Calculated properties

At the DFT-r2SCAN level, Au5Ag (space group P-62m) shows an elastic stiffness constant C11 of 187 GPa, an elastic stiffness constant C12 of 137 GPa, an elastic stiffness constant C13 of 112 GPa, an elastic stiffness constant C33 of 192 GPa and an elastic stiffness constant C44 of 20.9 GPa.

According to r2SCAN+rVV10, Pu3PaCs3Se8 (space group R-3m) has an elastic stiffness constant C11 of 61.2 GPa, an elastic stiffness constant C12 of 17.2 GPa, an elastic stiffness constant C13 of 18.4 GPa, an elastic stiffness constant C33 of 53.5 GPa, an elastic stiffness constant C44 of 16.2 GPa and an elastic stiffness constant C14 of -6.8 GPa.

According to DFT-r2SCAN, V2AgO6 (space group P-1) has an elastic stiffness constant C24 of 9.9 GPa, an elastic stiffness constant C25 of -5.5 GPa, an elastic stiffness constant C26 of 10.3 GPa, an elastic stiffness constant C34 of 40.6 GPa, an elastic stiffness constant C35 of -14.4 GPa and an elastic stiffness constant C36 of 5.1 GPa.

At the DFT-r2SCAN level, Hf3Sr4O10 (space group I4/mmm) shows an elastic stiffness constant C11 of 326 GPa, an elastic stiffness constant C12 of 64.7 GPa, an elastic stiffness constant C13 of 76.4 GPa, an elastic stiffness constant C33 of 293 GPa, an elastic stiffness constant C44 of 74.6 GPa and an elastic stiffness constant C66 of 77.0 GPa.

According to DFT-r2SCAN, W2AgYO8 (space group C2/m) has an elastic stiffness constant C46 of 6.5 GPa.

According to DFT-r2SCAN, RuFeNb6 (space group I4/mmm) has an elastic stiffness constant C11 of 276 GPa, an elastic stiffness constant C12 of 169 GPa, an elastic stiffness constant C13 of 134 GPa, an elastic stiffness constant C33 of 296 GPa, an elastic stiffness constant C44 of 57.4 GPa and an elastic stiffness constant C66 of 68.1 GPa.

According to DFT-r2SCAN, NaGe3P3 (space group Pmc21) has an elastic stiffness constant C11 of 133 GPa, an elastic stiffness constant C12 of 9.2 GPa, an elastic stiffness constant C13 of 18.2 GPa, an elastic stiffness constant C22 of 44.0 GPa, an elastic stiffness constant C23 of 18.8 GPa and an elastic stiffness constant C33 of 51.0 GPa.

According to DFT-r2SCAN, Al2PtLaGe (space group I4mm) has an elastic stiffness constant C11 of 171 GPa, an elastic stiffness constant C12 of 60.6 GPa, an elastic stiffness constant C13 of 67.8 GPa, an elastic stiffness constant C33 of 181 GPa, an elastic stiffness constant C44 of 61.1 GPa and an elastic stiffness constant C66 of 63.3 GPa.